{"compound": "LuSi", "space_group": "Cmcm", "system": "Cl substituting for Si in an off-center position", "method": "DFT-r2SCAN", "remark": "not checked against measurements", "formation energy relative to that of Cl's most stable site (extreme Lu-rich limit, where a native defect costs no energy) [eV]": 0.00, "formation energy relative to that of Cl's most stable site (extreme Si-rich limit, where a native defect costs no energy) [eV]": 1.04, "formation energy relative to that of Cl's most stable site (chemical potentials midway between their two extremes) [eV]": 0.00}
{"compound": "CaSi2", "space_group": "R-3m", "system": "Cl_i", "method": "RPBE", "remark": "not checked against measurements; a host atom left its site as it relaxed", "formation energy relative to that of Cl's most stable site (extreme Ca-rich limit, where a native defect costs no energy) [eV]": 0.88, "formation energy relative to that of Cl's most stable site (extreme Si-rich limit, where a native defect costs no energy) [eV]": 0.91, "formation energy relative to that of Cl's most stable site (chemical potentials midway between their two extremes) [eV]": 0.32}
{"compound": "OsSi", "space_group": "Pm-3m", "system": "Cl_Si", "method": "DFT-PBEsol", "remark": "not checked against measurements", "formation energy relative to that of Cl's most stable site (extreme Os-rich limit, where a native defect costs no energy) [eV]": 0.00, "formation energy relative to that of Cl's most stable site (extreme Si-rich limit, where a native defect costs no energy) [eV]": 1.98, "formation energy relative to that of Cl's most stable site (chemical potentials midway between their two extremes) [eV]": 0.00}
{"compound": "WSi2", "space_group": "I4/mmm", "system": "interstitial Cl", "method": "RPBE", "remark": "not checked against measurements; may not be converged with the cell's size", "formation energy relative to that of Cl's most stable site (extreme W-rich limit, where a native defect costs no energy) [eV]": 5.88, "formation energy relative to that of Cl's most stable site (extreme Si-rich limit, where a native defect costs no energy) [eV]": 5.43, "formation energy relative to that of Cl's most stable site (chemical potentials midway between their two extremes) [eV]": 4.66}
{"compound": "AlCu3", "space_group": "Pmmn", "system": "Cl_Cu, the 4e Cu site, with the a axis shorter than b", "method": "DFT-PBEsol", "remark": "not checked against measurements", "formation energy relative to that of Cl's most stable site (extreme Cu-rich limit, where a native defect costs no energy) [eV]": 0.38, "formation energy relative to that of Cl's most stable site (extreme Al-rich limit, where a native defect costs no energy) [eV]": 0.02, "formation energy relative to that of Cl's most stable site (chemical potentials midway between their two extremes) [eV]": 0.02}
{"compound": "Pt2Si", "space_group": "I4/mmm, #139", "system": "chlorine-on-platinum substitution", "method": "DFT-r2SCAN", "remark": "not checked against measurements", "formation energy relative to that of Cl's most stable site (extreme Pt-rich limit, where a native defect costs no energy) [eV]": 1.00, "formation energy relative to that of Cl's most stable site (extreme Si-rich limit, where a native defect costs no energy) [eV]": 0.00, "formation energy relative to that of Cl's most stable site (chemical potentials midway between their two extremes) [eV]": 0.00}
{"compound": "Al3Ni2", "space_group": "P-3m1", "system": "Cl_i", "method": "DFT-r2SCAN", "remark": "not checked against measurements; a host atom left its site as it relaxed", "formation energy relative to that of Cl's most stable site (extreme Ni-rich limit, where a native defect costs no energy) [eV]": 0.13, "formation energy relative to that of Cl's most stable site (extreme Al-rich limit, where a native defect costs no energy) [eV]": 1.11, "formation energy relative to that of Cl's most stable site (chemical potentials midway between their two extremes) [eV]": 0.62}
{"compound": "Al8Mo3", "space_group": "C2/m", "system": "Cl substituting for Mo in an off-center position, 2a sublattice of Mo, cell setting with β = 101°", "method": "RPBE", "remark": "not checked against measurements", "formation energy relative to that of Cl's most stable site (extreme Al-rich limit, where a native defect costs no energy) [eV]": 0.27, "formation energy relative to that of Cl's most stable site (extreme Mo-rich limit, where a native defect costs no energy) [eV]": 1.17, "formation energy relative to that of Cl's most stable site (chemical potentials midway between their two extremes) [eV]": 0.27}
{"compound": "Al2Ca", "space_group": "Fd-3m", "system": "Cl_Ca", "method": "RPBE", "remark": "not checked against measurements", "formation energy relative to that of Cl's most stable site (extreme Al-rich limit, where a native defect costs no energy) [eV]": 0.00, "formation energy relative to that of Cl's most stable site (extreme Ca-rich limit, where a native defect costs no energy) [eV]": 2.26, "formation energy relative to that of Cl's most stable site (chemical potentials midway between their two extremes) [eV]": 0.79}
{"compound": "CuAl", "space_group": "C2/m", "system": "off-center Cl on Cu's site, the 4i Cu site whose nearest neighbor is Al at 2.49 Å, cell with β = 125°", "method": "RPBE", "remark": "not checked against measurements; a host atom left its site as it relaxed", "formation energy relative to that of Cl's most stable site (extreme Cu-rich limit, where a native defect costs no energy) [eV]": 0.47, "formation energy relative to that of Cl's most stable site (extreme Al-rich limit, where a native defect costs no energy) [eV]": 0.33, "formation energy relative to that of Cl's most stable site (chemical potentials midway between their two extremes) [eV]": 0.33}
{"compound": "PdAl", "space_group": "P213", "system": "Cl on Al's site", "method": "RPBE", "remark": "not checked against measurements", "formation energy relative to that of Cl's most stable site (extreme Pd-rich limit, where a native defect costs no energy) [eV]": 0.00, "formation energy relative to that of Cl's most stable site (extreme Al-rich limit, where a native defect costs no energy) [eV]": 1.33, "formation energy relative to that of Cl's most stable site (chemical potentials midway between their two extremes) [eV]": 0.00}
{"compound": "AuAl2", "space_group": "Fm-3m, #225", "system": "chlorine-on-aluminum substitution", "method": "RPBE", "remark": "not checked against measurements", "formation energy relative to that of Cl's most stable site (extreme Au-rich limit, where a native defect costs no energy) [eV]": 0.00, "formation energy relative to that of Cl's most stable site (extreme Al-rich limit, where a native defect costs no energy) [eV]": 0.98, "formation energy relative to that of Cl's most stable site (chemical potentials midway between their two extremes) [eV]": 0.00}
{"compound": "Cu", "space_group": "Fm-3m", "system": "interstitial Cl", "method": "RPBE", "remark": "not checked against measurements; may not be converged with the cell's size", "formation energy relative to that of Cl's most stable site [eV]": 2.13}
{"compound": "ZrSi2", "space_group": "Cmcm", "system": "Cl on Si's site, the 4c Si site whose nearest neighbor is Si at 2.39 Å", "method": "RPBE", "remark": "not checked against measurements", "formation energy relative to that of Cl's most stable site (extreme Zr-rich limit, where a native defect costs no energy) [eV]": 0.17, "formation energy relative to that of Cl's most stable site (extreme Si-rich limit, where a native defect costs no energy) [eV]": 0.17, "formation energy relative to that of Cl's most stable site (chemical potentials midway between their two extremes) [eV]": 0.17}
{"compound": "CoSi2", "space_group": "Fm-3m", "system": "Cl_Si", "method": "DFT-PBEsol", "remark": "not checked against measurements", "formation energy relative to that of Cl's most stable site (extreme Co-rich limit, where a native defect costs no energy) [eV]": 0.00, "formation energy relative to that of Cl's most stable site (extreme Si-rich limit, where a native defect costs no energy) [eV]": 1.15, "formation energy relative to that of Cl's most stable site (chemical potentials midway between their two extremes) [eV]": 0.51}
{"compound": "NiSi2", "space_group": "Fm-3m", "system": "Cl substituting for Si in an off-center position", "method": "RPBE", "remark": "not checked against measurements; the real crystal may never be dilute in its defects", "formation energy relative to that of Cl's most stable site (extreme Ni-rich limit, where a native defect costs no energy) [eV]": 0.00, "formation energy relative to that of Cl's most stable site (extreme Si-rich limit, where a native defect costs no energy) [eV]": 0.00, "formation energy relative to that of Cl's most stable site (chemical potentials midway between their two extremes) [eV]": 0.00}
{"compound": "Mo5Si3", "space_group": "I4/mcm", "system": "Cl substituting for Mo in an off-center position, molybdenum site at Wyckoff position 4b", "method": "DFT-r2SCAN", "remark": "not checked against measurements", "formation energy relative to that of Cl's most stable site (extreme Mo-rich limit, where a native defect costs no energy) [eV]": 1.20, "formation energy relative to that of Cl's most stable site (extreme Si-rich limit, where a native defect costs no energy) [eV]": 0.00, "formation energy relative to that of Cl's most stable site (chemical potentials midway between their two extremes) [eV]": 0.00}
{"compound": "Si2Ta", "space_group": "P6222", "system": "Cl substituting for Ta in an off-center position", "method": "DFT-r2SCAN", "remark": "not checked against measurements", "formation energy relative to that of Cl's most stable site (extreme Ta-rich limit, where a native defect costs no energy) [eV]": 4.92, "formation energy relative to that of Cl's most stable site (extreme Si-rich limit, where a native defect costs no energy) [eV]": 0.00, "formation energy relative to that of Cl's most stable site (chemical potentials midway between their two extremes) [eV]": 1.80}
{"compound": "W", "space_group": "Im-3m", "system": "interstitial Cl", "method": "DFT-r2SCAN", "remark": "not checked against measurements; may not be converged with the cell's size", "formation energy relative to that of Cl's most stable site [eV]": 3.75}
{"compound": "SiZr", "space_group": "Cmcm", "system": "Cl_i", "method": "DFT-PBEsol", "remark": "not checked against measurements", "formation energy relative to that of Cl's most stable site (extreme Zr-rich limit, where a native defect costs no energy) [eV]": 4.73, "formation energy relative to that of Cl's most stable site (extreme Si-rich limit, where a native defect costs no energy) [eV]": 1.99, "formation energy relative to that of Cl's most stable site (chemical potentials midway between their two extremes) [eV]": 2.78}
{"compound": "HfSi2", "space_group": "Cmcm", "system": "Cl_i", "method": "DFT-r2SCAN", "remark": "not checked against measurements; a host atom left its site as it relaxed", "formation energy relative to that of Cl's most stable site (extreme Hf-rich limit, where a native defect costs no energy) [eV]": 3.57, "formation energy relative to that of Cl's most stable site (extreme Si-rich limit, where a native defect costs no energy) [eV]": 2.65, "formation energy relative to that of Cl's most stable site (chemical potentials midway between their two extremes) [eV]": 3.11}
{"compound": "cubic iridium", "space_group": "Fm3̄m, #225", "system": "Cl at a substitutional site", "method": "DFT-r2SCAN", "remark": "not checked against measurements; may not be converged with the cell's size", "formation energy relative to that of Cl's most stable site [eV]": 0.00}
{"compound": "Rh2 Si1", "space_group": "Pnma", "system": "Rh-site Cl, Rh (4c), 1NN: Si, 2.39 Å", "method": "DFT-PBEsol", "remark": "not checked against measurements", "formation energy relative to that of Cl's most stable site (extreme Rh-rich limit, where a native defect costs no energy) [eV]": 2.80, "formation energy relative to that of Cl's most stable site (extreme Si-rich limit, where a native defect costs no energy) [eV]": 0.61, "formation energy relative to that of Cl's most stable site (chemical potentials midway between their two extremes) [eV]": 0.73}
{"compound": "Al3Nb (niobium trialuminide)", "space_group": "I4/mmm", "system": "substitutional Cl on the Al site, Al sublattice 4d, Strukturbericht D0_22", "method": "RPBE", "remark": "not checked against measurements", "formation energy relative to that of Cl's most stable site (extreme Al-rich limit, where a native defect costs no energy) [eV]": 2.83, "formation energy relative to that of Cl's most stable site (extreme Nb-rich limit, where a native defect costs no energy) [eV]": 0.00, "formation energy relative to that of Cl's most stable site (chemical potentials midway between their two extremes) [eV]": 0.92}
{"compound": "Au", "space_group": "Fm-3m", "system": "Cl_i", "method": "RPBE", "remark": "not checked against measurements; may not be converged with the cell's size", "formation energy relative to that of Cl's most stable site [eV]": 1.55}
{"compound": "Ru2Si", "space_group": "Pnma", "system": "Cl_i", "method": "DFT-PBEsol", "remark": "not checked against measurements; a host atom left its site as it relaxed; may not be converged with the cell's size", "formation energy relative to that of Cl's most stable site (extreme Ru-rich limit, where a native defect costs no energy) [eV]": 2.70, "formation energy relative to that of Cl's most stable site (extreme Si-rich limit, where a native defect costs no energy) [eV]": 2.51, "formation energy relative to that of Cl's most stable site (chemical potentials midway between their two extremes) [eV]": 2.17}
{"compound": "IrAl", "space_group": "Pm-3m", "system": "Cl on Al's site", "method": "DFT-PBEsol", "remark": "not checked against measurements; may not be converged with the cell's size", "formation energy relative to that of Cl's most stable site (extreme Ir-rich limit, where a native defect costs no energy) [eV]": 0.10, "formation energy relative to that of Cl's most stable site (extreme Al-rich limit, where a native defect costs no energy) [eV]": 0.44, "formation energy relative to that of Cl's most stable site (chemical potentials midway between their two extremes) [eV]": 0.27}
{"compound": "Al3Ru2", "space_group": "I4/mmm", "system": "Cl_i", "method": "DFT-PBEsol", "remark": "not checked against measurements", "formation energy relative to that of Cl's most stable site (extreme Ru-rich limit, where a native defect costs no energy) [eV]": 3.02, "formation energy relative to that of Cl's most stable site (extreme Al-rich limit, where a native defect costs no energy) [eV]": 1.71, "formation energy relative to that of Cl's most stable site (chemical potentials midway between their two extremes) [eV]": 2.29}
{"compound": "Al5W", "space_group": "P6322", "system": "off-center Cl on W's site", "method": "RPBE", "remark": "not checked against measurements", "formation energy relative to that of Cl's most stable site (extreme Al-rich limit, where a native defect costs no energy) [eV]": 0.00, "formation energy relative to that of Cl's most stable site (extreme W-rich limit, where a native defect costs no energy) [eV]": 1.72, "formation energy relative to that of Cl's most stable site (chemical potentials midway between their two extremes) [eV]": 0.28}
{"compound": "Al3Cu2", "space_group": "P-3m1", "system": "Cl_i", "method": "DFT-PBEsol", "remark": "not checked against measurements", "formation energy relative to that of Cl's most stable site (extreme Cu-rich limit, where a native defect costs no energy) [eV]": 0.69, "formation energy relative to that of Cl's most stable site (extreme Al-rich limit, where a native defect costs no energy) [eV]": 1.05, "formation energy relative to that of Cl's most stable site (chemical potentials midway between their two extremes) [eV]": 0.85}
{"compound": "Ni5Al3", "space_group": "Cmmm", "system": "interstitial Cl, with the a axis shorter than b", "method": "RPBE", "remark": "not checked against measurements; a host atom left its site as it relaxed; may not be converged with the cell's size", "formation energy relative to that of Cl's most stable site (extreme Ni-rich limit, where a native defect costs no energy) [eV]": 2.10, "formation energy relative to that of Cl's most stable site (extreme Al-rich limit, where a native defect costs no energy) [eV]": 1.90, "formation energy relative to that of Cl's most stable site (chemical potentials midway between their two extremes) [eV]": 1.83}
{"compound": "AlSc", "space_group": "Pm-3m", "system": "Cl_i", "method": "DFT-r2SCAN", "remark": "not checked against measurements", "formation energy relative to that of Cl's most stable site (extreme Sc-rich limit, where a native defect costs no energy) [eV]": 1.58, "formation energy relative to that of Cl's most stable site (extreme Al-rich limit, where a native defect costs no energy) [eV]": 0.66, "formation energy relative to that of Cl's most stable site (chemical potentials midway between their two extremes) [eV]": 1.10}